Computed values

1. ordered ZrAgAl0.5Ga0.5 (P-6m2): r2SCAN+SOC (remark: doubtful: it includes the strain energy of another functional's geometry) energy of mixing ΔE_mix (reference states: ZrAgAl and ZrAgGa, both in space group P-6m2) 0.465 meV/atom